Relaxed structures from a DFT study of Zr on Si's site at the perfect 60° dislocation in Si (Fd-3m)

They can include metastable forms and reference structures, such as a clean host or a free molecule. Learned potentials proposed many of the starting structures, and made any amorphous part.

The defect in the dipole's cell (Si575Zr), relaxed in r2SCAN:
576
Lattice="18.2425 -18.9558 -1.0481 21.6862 18.9558 0.6063 0 0 15.3992" pbc="T T T"
Si 23.819 -0.38 -0.195
Si 25.961 0.476 -0.218
Si 17.617 -2.763 -0.062
Si 19.826 -16.2 0.012
Si 22.111 -15.398 0.024
Si 22.26 -5.913 0.049
Si 15.469 -3.604 0.007
Si 22.098 -3.549 -0.036
Si 24.3 -2.71 -0.031
Si 15.487 -15.416 0.076
Si 15.641 -13.069 0.14
Si 22.277 -13.028 0.073
Si 24.551 -12.26 0.113
Si 17.847 -12.244 0.091
Si 17.893 -9.885 0.109
Si 24.597 -9.861 0.109
Si 20.103 -9.079 0.083
Si 13.49 -6.851 0.146
Si 20.049 -6.716 0.052
Si 26.841 -6.618 0.123
Si 15.631 -5.959 0.087
Si 29.043 -3.252 0.143
Si 11.296 -3.183 0.143
Si 13.524 -9.174 0.176
Si 26.853 -9.053 0.168
Si 29.101 -5.734 0.188
Si 11.325 -9.926 0.34
Si 10.889 -0.935 0.332
Si 31.549 -2.574 0.388
Si 9.127 -6.15 0.481
Si 38.797 -0.423 0.518
Si 32.176 -0.249 0.546
Si 6.914 -6.797 0.602
Si 9.142 -3.863 0.588
Si 34.475 0.464 0.562
Zr 29.403 -0.226 0.692
Si 34.945 2.781 0.747
Si 4.991 -2.753 0.756
Si 30.739 3.712 0.893
Si 32.995 6.714 0.882
Si 5.434 -0.415 0.97
Si 7.709 0.309 1.039
Si 1.148 0.411 0.976
Si 30.784 6.02 0.997
Si 28.764 2.512 1.148
Si 8.399 2.62 1.134
Si 28.6 9.852 1.137
Si 10.839 3.295 1.341
Si 10.84 5.752 1.296
Si 26.465 6.769 1.32
Si 13.086 9.072 1.315
Si 26.411 9.095 1.299
Si 24.308 13.053 1.347
Si 17.674 5.916 1.429
Si 24.305 5.927 1.383
Si 13.092 6.644 1.359
Si 19.887 6.711 1.425
Si 19.837 9.074 1.398
Si 15.343 9.871 1.375
Si 22.051 9.874 1.372
Si 22.098 12.233 1.395
Si 15.391 12.267 1.377
Si 17.667 13.027 1.416
Si 24.46 15.407 1.419
Si 15.617 2.728 1.492
Si 22.308 2.754 1.529
Si 17.825 3.55 1.509
Si 24.464 3.576 1.459
Si 17.83 15.395 1.47
Si 20.119 16.19 1.479
Si 13.967 -0.459 1.674
Si 20.527 -0.408 1.72
Si 16.104 0.389 1.66
Si 22.701 0.414 1.722
Si 27.11 -0.075 1.84
Si 18.764 -15.396 1.949
Si 18.749 -3.566 1.879
Si 25.548 -3.423 1.922
Si 14.369 -2.811 1.926
Si 20.931 -2.754 1.866
Si 16.526 -16.231 1.975
Si 18.936 -13.034 2.004
Si 21.175 -12.228 1.999
Si 21.227 -9.857 2.007
Si 16.793 -9.098 2.038
Si 23.467 -9.057 2.023
Si 16.735 -6.745 2.013
Si 23.433 -6.67 1.986
Si 18.918 -5.926 1.967
Si 25.671 -5.829 2.025
Si 12.359 -3.916 2.046
Si 27.798 -2.499 2.028
Si 14.574 -12.263 2.073
Si 14.61 -9.928 2.098
Si 27.975 -9.906 2.111
Si 30.233 -6.594 2.141
Si 12.429 -6.2 2.122
Si 32.523 -5.858 2.245
Si 10.23 -9.187 2.3
Si 32.651 -3.467 2.31
Si 10.225 -6.883 2.363
Si 34.996 -2.749 2.358
Si 5.866 -5.973 2.549
Si 8.122 -2.957 2.547
Si 35.5 -0.417 2.455
Si 37.773 0.388 2.456
Si 31.048 0.688 2.53
Si 5.937 -3.645 2.648
Si 33.943 3.611 2.703
Si 10.841 -0.904 2.776
Si 31.743 2.919 2.795
Si 34.055 5.937 2.784
Si 2.19 -0.402 2.901
Si 4.478 0.404 2.938
Si 8.564 -0.674 2.96
Si 4.954 2.743 2.996
Si 29.716 6.784 2.957
Si 29.695 9.092 3.025
Si 7.3 3.469 3.061
Si 7.421 5.863 3.094
Si 27.766 3.49 3.15
Si 27.599 5.869 3.16
Si 9.708 6.61 3.196
Si 11.962 9.92 3.219
Si 25.32 9.909 3.212
Si 12.145 2.627 3.321
Si 14.283 5.884 3.304
Si 16.518 6.698 3.341
Si 23.194 6.722 3.305
Si 16.481 9.079 3.308
Si 23.141 9.075 3.287
Si 18.721 9.863 3.323
Si 18.774 12.232 3.337
Si 25.35 12.24 3.255
Si 21.016 13.028 3.33
Si 25.583 2.823 3.405
Si 14.39 3.499 3.38
Si 21.171 3.561 3.434
Si 21.007 5.919 3.355
Si 21.19 15.389 3.392
Si 23.435 16.215 3.371
Si 12.681 0.306 3.502
Si 18.987 2.752 3.455
Si 17.212 -0.421 3.627
Si 19.374 0.405 3.618
Si 23.867 -0.39 3.691
Si 22.104 -3.548 3.81
Si 17.628 -2.764 3.794
Si 24.317 -2.724 3.833
Si 26.004 0.517 3.766
Si 19.826 -16.198 3.863
Si 15.485 -15.424 3.913
Si 22.108 -15.392 3.873
Si 22.276 -13.024 3.921
Si 17.847 -12.247 3.938
Si 20.103 -9.079 3.93
Si 20.049 -6.715 3.896
Si 15.637 -5.956 3.942
Si 22.261 -5.913 3.897
Si 15.483 -3.602 3.852
Si 11.216 -3.006 3.855
Si 15.638 -13.072 3.976
Si 24.548 -12.257 3.959
Si 17.892 -9.887 3.955
Si 24.597 -9.861 3.956
Si 26.851 -9.055 4.014
Si 13.51 -6.874 4.05
Si 26.846 -6.625 3.969
Si 29.096 -5.731 4.035
Si 29.106 -3.27 3.991
Si 13.542 -9.184 4.055
Si 11.337 -9.908 4.198
Si 31.538 -2.624 4.226
Si 9.134 -6.11 4.315
Si 32.197 -0.315 4.279
Si 6.922 -6.777 4.438
Si 9.132 -3.809 4.409
Si 38.805 -0.428 4.373
Si 34.488 0.413 4.389
Si 5.015 -2.753 4.621
Si 34.95 2.744 4.578
Si 33.015 6.742 4.741
Si 1.135 0.416 4.82
Si 30.796 3.794 4.78
Si 5.535 -0.426 4.86
Si 30.8 6.086 4.864
Si 7.878 0.288 4.976
Si 8.432 2.627 4.994
Si 28.604 9.867 4.97
Si 10.846 5.757 5.149
Si 26.467 6.763 5.053
Si 26.415 9.093 5.088
Si 28.711 2.935 5.245
Si 10.854 3.304 5.199
Si 24.302 5.944 5.226
Si 13.096 6.647 5.208
Si 13.088 9.075 5.165
Si 19.836 9.075 5.248
Si 15.344 9.873 5.224
Si 22.051 9.875 5.219
Si 22.099 12.235 5.245
Si 15.393 12.267 5.228
Si 24.312 13.053 5.202
Si 15.604 2.73 5.338
Si 24.452 3.599 5.311
Si 17.67 5.914 5.279
Si 19.884 6.71 5.275
Si 17.669 13.023 5.266
Si 17.841 15.389 5.324
Si 24.474 15.41 5.28
Si 20.122 16.187 5.329
Si 22.303 2.759 5.367
Si 17.818 3.546 5.358
Si 13.833 -0.501 5.496
Si 15.997 0.38 5.493
Si 20.524 -0.411 5.56
Si 22.68 0.415 5.557
Si 18.755 -3.569 5.731
Si 20.937 -2.755 5.715
Si 27.25 -0.316 5.689
Si 16.52 -16.231 5.822
Si 18.76 -15.402 5.802
Si 21.169 -12.238 5.85
Si 23.415 -6.698 5.835
Si 18.927 -5.927 5.818
Si 12.287 -3.741 5.809
Si 25.537 -3.499 5.79
Si 14.372 -2.81 5.763
Si 18.93 -13.041 5.855
Si 14.598 -12.275 5.926
Si 21.218 -9.869 5.857
Si 16.802 -9.094 5.888
Si 23.456 -9.078 5.873
Si 16.744 -6.74 5.863
Si 12.384 -6.066 5.939
Si 25.648 -5.881 5.874
Si 27.785 -2.632 5.862
Si 14.631 -9.949 5.956
Si 27.975 -9.904 5.959
Si 30.232 -6.598 5.987
Si 10.239 -9.149 6.145
Si 32.525 -5.868 6.103
Si 32.653 -3.483 6.149
Si 10.219 -6.846 6.205
Si 35 -2.756 6.208
Si 35.514 -0.427 6.297
Si 37.784 0.384 6.313
Si 31.406 0.646 6.251
Si 5.884 -5.971 6.401
Si 8.184 -2.957 6.418
Si 29.119 0.872 6.383
Si 5.981 -3.638 6.51
Si 34.007 3.626 6.54
Si 31.821 2.936 6.633
Si 34.078 5.951 6.633
Si 2.169 -0.401 6.734
Si 4.438 0.414 6.749
Si 4.953 2.747 6.838
Si 29.706 6.847 6.81
Si 8.764 -0.731 6.916
Si 7.299 3.482 6.901
Si 7.419 5.872 6.938
Si 29.699 9.145 6.874
Si 27.506 6.147 7.023
Si 9.707 6.615 7.045
Si 25.34 9.877 7.047
Si 27.575 3.863 7.055
Si 23.145 9.084 7.136
Si 11.963 9.92 7.07
Si 25.369 12.221 7.097
Si 12.147 2.598 7.18
Si 25.551 2.797 7.239
Si 14.387 3.49 7.234
Si 14.28 5.877 7.156
Si 21.013 5.921 7.202
Si 16.515 6.695 7.192
Si 23.2 6.734 7.154
Si 16.479 9.075 7.158
Si 18.719 9.861 7.174
Si 18.772 12.228 7.189
Si 21.013 13.025 7.181
Si 21.184 15.385 7.243
Si 23.423 16.215 7.217
Si 18.988 2.755 7.302
Si 21.173 3.561 7.281
Si 17.199 -0.417 7.443
Si 12.745 0.282 7.425
Si 19.369 0.405 7.449
Si 23.81 -0.398 7.51
Si 25.95 0.449 7.5
Si 17.619 -2.758 7.636
Si 19.831 -16.203 7.715
Si 22.113 -15.402 7.726
Si 20.046 -6.72 7.75
Si 22.256 -5.921 7.747
Si 15.471 -3.596 7.705
Si 22.098 -3.556 7.662
Si 24.306 -2.733 7.678
Si 15.489 -15.43 7.771
Si 15.641 -13.08 7.836
Si 22.276 -13.032 7.773
Si 24.549 -12.266 7.812
Si 17.846 -12.249 7.79
Si 17.891 -9.89 7.807
Si 24.594 -9.87 7.808
Si 20.101 -9.083 7.782
Si 13.498 -6.833 7.845
Si 26.841 -6.64 7.821
Si 15.638 -5.949 7.786
Si 29.096 -3.298 7.844
Si 11.296 -3.179 7.842
Si 13.541 -9.151 7.874
Si 26.849 -9.066 7.866
Si 29.095 -5.749 7.888
Si 11.342 -9.881 8.041
Si 10.887 -0.931 8.031
Si 31.541 -2.626 8.065
Si 9.127 -6.144 8.18
Si 38.814 -0.43 8.235
Si 32.238 -0.319 8.185
Si 34.514 0.4 8.239
Si 6.913 -6.788 8.301
Si 9.141 -3.859 8.287
Si 34.956 2.736 8.432
Si 4.991 -2.756 8.456
Si 30.803 3.842 8.584
Si 33.027 6.77 8.578
Si 5.43 -0.417 8.671
Si 7.705 0.307 8.739
Si 1.159 0.407 8.686
Si 30.813 6.127 8.693
Si 29.052 0.905 8.837
Si 8.398 2.619 8.834
Si 28.597 9.864 8.835
Si 28.642 3.156 8.962
Si 10.838 3.294 9.041
Si 10.839 5.75 8.995
Si 26.433 6.82 8.992
Si 13.087 9.069 9.014
Si 26.397 9.133 8.984
Si 24.313 13.041 9.041
Si 17.675 5.921 9.129
Si 24.291 5.94 9.079
Si 13.092 6.642 9.058
Si 19.889 6.714 9.123
Si 19.839 9.077 9.098
Si 15.345 9.864 9.078
Si 22.052 9.878 9.07
Si 22.099 12.235 9.095
Si 15.395 12.257 9.082
Si 17.669 13.02 9.12
Si 24.461 15.399 9.118
Si 15.617 2.732 9.191
Si 22.293 2.755 9.224
Si 17.825 3.554 9.208
Si 24.442 3.587 9.152
Si 17.838 15.386 9.178
Si 20.124 16.185 9.185
Si 13.965 -0.455 9.375
Si 20.511 -0.41 9.414
Si 27.176 -0.287 9.437
Si 16.101 0.393 9.362
Si 22.68 0.412 9.411
Si 18.763 -15.401 9.649
Si 18.747 -3.567 9.577
Si 25.534 -3.492 9.635
Si 14.372 -2.806 9.626
Si 20.928 -2.756 9.562
Si 16.528 -16.238 9.673
Si 18.931 -13.039 9.705
Si 21.169 -12.237 9.698
Si 21.219 -9.868 9.707
Si 16.795 -9.098 9.737
Si 23.456 -9.077 9.722
Si 16.735 -6.744 9.712
Si 23.415 -6.696 9.684
Si 18.918 -5.927 9.666
Si 25.649 -5.877 9.72
Si 12.361 -3.908 9.746
Si 27.773 -2.6 9.695
Si 14.579 -12.262 9.768
Si 14.612 -9.925 9.796
Si 27.973 -9.914 9.811
Si 30.228 -6.612 9.837
Si 12.434 -6.19 9.823
Si 10.237 -9.164 10.003
Si 32.519 -5.875 9.952
Si 32.637 -3.489 9.995
Si 31.159 0.713 9.997
Si 10.229 -6.865 10.065
Si 34.986 -2.758 10.059
Si 8.122 -2.957 10.248
Si 35.497 -0.428 10.162
Si 37.77 0.381 10.17
Si 5.866 -5.974 10.253
Si 5.937 -3.646 10.35
Si 33.96 3.616 10.369
Si 10.841 -0.901 10.477
Si 31.755 2.94 10.456
Si 34.059 5.946 10.474
Si 2.192 -0.408 10.611
Si 4.479 0.401 10.644
Si 8.563 -0.674 10.66
Si 4.954 2.74 10.699
Si 29.72 6.825 10.667
Si 29.699 9.126 10.731
Si 7.299 3.465 10.762
Si 7.42 5.859 10.794
Si 27.539 6.072 10.9
Si 9.707 6.605 10.897
Si 11.961 9.91 10.921
Si 25.32 9.907 10.925
Si 12.145 2.629 11.021
Si 27.615 3.76 10.955
Si 14.284 5.884 11.005
Si 16.519 6.698 11.044
Si 23.191 6.729 11.008
Si 16.482 9.078 11.013
Si 23.139 9.081 10.989
Si 18.723 9.862 11.026
Si 18.776 12.23 11.043
Si 25.351 12.238 10.96
Si 21.018 13.027 11.034
Si 25.541 2.805 11.089
Si 14.391 3.5 11.081
Si 21.168 3.563 11.136
Si 21.006 5.921 11.055
Si 21.191 15.387 11.1
Si 23.438 16.207 11.075
Si 12.681 0.307 11.203
Si 18.986 2.754 11.155
Si 17.211 -0.42 11.328
Si 19.372 0.407 11.317
Si 26.026 0.487 11.326
Si 23.873 -0.386 11.353
Si 22.095 -3.552 11.508
Si 17.629 -2.762 11.494
Si 24.304 -2.729 11.52
Si 19.821 -16.201 11.566
Si 15.472 -15.431 11.603
Si 22.104 -15.395 11.575
Si 22.272 -13.028 11.622
Si 17.841 -12.252 11.638
Si 20.099 -9.084 11.63
Si 20.045 -6.719 11.597
Si 15.64 -5.954 11.642
Si 22.257 -5.919 11.595
Si 15.484 -3.6 11.551
Si 11.218 -3.003 11.557
Si 15.631 -13.077 11.675
Si 24.545 -12.263 11.659
Si 17.888 -9.891 11.656
Si 24.591 -9.869 11.656
Si 26.846 -9.068 11.715
Si 13.513 -6.871 11.75
Si 26.833 -6.643 11.669
Si 29.083 -5.755 11.73
Si 29.072 -3.308 11.676
Si 13.548 -9.179 11.754
Si 11.343 -9.898 11.896
Si 31.488 -2.637 11.897
Si 32.034 -0.306 11.949
Si 9.136 -6.106 12.02
Si 34.386 0.415 12.046
Si 6.923 -6.773 12.146
Si 9.134 -3.806 12.112
Si 38.789 -0.427 12.089
Si 5.017 -2.754 12.324
Si 34.932 2.735 12.258
Si 33.025 6.753 12.434
Si 1.126 0.413 12.529
Si 30.831 3.807 12.46
Si 5.538 -0.428 12.563
Si 30.814 6.099 12.558
Si 7.881 0.288 12.678
Si 8.433 2.627 12.695
Si 28.605 9.872 12.686
Si 26.447 6.806 12.841
Si 26.407 9.126 12.83
Si 28.694 3.106 12.892
Si 10.855 3.303 12.9
Si 10.846 5.756 12.851
Si 24.297 5.945 12.927
Si 13.096 6.645 12.911
Si 13.088 9.073 12.867
Si 15.344 9.872 12.931
Si 22.052 9.873 12.925
Si 22.101 12.233 12.949
Si 15.391 12.268 12.935
Si 24.315 13.048 12.91
Si 15.605 2.729 13.04
Si 24.448 3.597 13.011
Si 17.672 5.912 12.982
Si 19.886 6.708 12.979
Si 19.838 9.072 12.951
Si 17.666 13.024 12.971
Si 17.826 15.392 13.029
Si 24.477 15.405 12.985
Si 20.113 16.187 13.034
Si 22.3 2.761 13.071
Si 17.82 3.544 13.061
Si 13.835 -0.503 13.197
Si 15.999 0.379 13.196
Si 22.698 0.421 13.24
Si 20.537 -0.407 13.252
Si 27.178 -0.313 13.299
Si 18.755 -3.569 13.432
Si 20.935 -2.754 13.415
Si 16.5 -16.229 13.521
Si 18.748 -15.403 13.5
Si 21.165 -12.239 13.55
Si 23.41 -6.7 13.536
Si 18.927 -5.927 13.519
Si 12.288 -3.745 13.51
Si 25.511 -3.501 13.482
Si 14.372 -2.812 13.464
Si 27.75 -2.618 13.529
Si 18.925 -13.041 13.555
Si 14.592 -12.278 13.625
Si 21.216 -9.87 13.557
Si 16.8 -9.096 13.589
Si 23.453 -9.08 13.573
Si 16.744 -6.742 13.564
Si 12.384 -6.071 13.64
Si 25.643 -5.881 13.571
Si 14.628 -9.953 13.657
Si 27.973 -9.903 13.661
Si 30.229 -6.594 13.683
Si 10.239 -9.159 13.847
Si 32.514 -5.849 13.803
Si 32.619 -3.451 13.839
Si 28.991 1.004 13.813
Si 10.22 -6.855 13.907
Si 34.971 -2.741 13.909
Si 35.415 -0.4 13.987
Si 37.724 0.392 14.011
Si 31.318 0.684 13.952
Si 5.884 -5.97 14.107
Si 8.185 -2.957 14.121
Si 5.982 -3.638 14.214
Si 34.007 3.62 14.223
Si 31.82 2.945 14.336
Si 34.071 5.945 14.329
Si 2.171 -0.4 14.433
Si 4.44 0.415 14.449
Si 4.953 2.748 14.538
Si 29.714 6.821 14.522
Si 8.767 -0.731 14.618
Si 7.299 3.483 14.602
Si 7.419 5.872 14.639
Si 29.703 9.124 14.579
Si 9.707 6.615 14.747
Si 27.533 6.075 14.765
Si 23.146 9.078 14.841
Si 11.961 9.921 14.772
Si 25.337 9.885 14.782
Si 25.368 12.226 14.814
Si 12.148 2.596 14.88
Si 25.577 2.817 14.926
Si 14.387 3.489 14.935
Si 27.667 3.773 14.881
Si 14.28 5.876 14.857
Si 21.015 5.916 14.907
Si 16.515 6.692 14.893
Si 23.202 6.726 14.862
Si 16.48 9.073 14.86
Si 18.719 9.86 14.875
Si 18.772 12.227 14.89
Si 21.012 13.024 14.882
Si 21.183 15.384 14.942
Si 23.422 16.216 14.916
Si 18.99 2.751 15.005
Si 21.176 3.557 14.989
Si 17.208 -0.419 15.143
Si 12.745 0.28 15.126
Si 19.383 0.402 15.148
